First-principles data

formula & space group & functional & result \\
\hline
Cr2Pt9Ag & P4/mmm & r²SCAN & average Cr Bader charge 1.20 e; average Pt Bader charge -0.30 e; average Ag Bader charge 0.32 e \\
Rb$_2$HfAs$_2$S$_6$ & P$\bar{3}$ & r2SCAN+rVV10 shifted to the HSE06 gap & n$_{⊥c}$ (λ = 589 nm) 2.84; real part of the refractive index for E ∥ c at 589 nm 2.29 \\
RbMgAlCl$_6$ & P$\bar{3}$1c & r2SCAN+rVV10 & electric field gradient (EFG) V$_{zz}$ at rubidium nuclei -4.00 ×10²¹ V/m²; asymmetry parameter of the electric field gradient at Rb 0.00; magnitude of the Rb quadrupole coupling constant 12.9 MHz; highest nuclear quadrupole resonance frequency of rubidium 6.45 MHz; electric field gradient (EFG) V$_{zz}$ at magnesium nuclei 0.23 ×10²¹ V/m²; asymmetry parameter of the electric field gradient at Mg 0.00 \\
Cu$_4$Au$_5$ & I4/mmm & r²SCAN & E$_f$ -0.03 eV per atom \\